When TcCuF₇ (space group No. 15) is calculated with r2SCAN+U, the mean Bader charge on copper atoms is 1.49 e, the mean Bader charge on technetium atoms is 2.72 e and the mean Bader charge on fluorine atoms is -0.60 e.
We ran r²SCAN on HfMn₂Se₄ (space group No. 91) and found that its hull distance is 42 meV/atom, its cohesive energy is 4.44 eV atom⁻¹, its theoretical density is 5.97 g cm⁻³ and its E_form (SOC) is -1.159 eV atom⁻¹.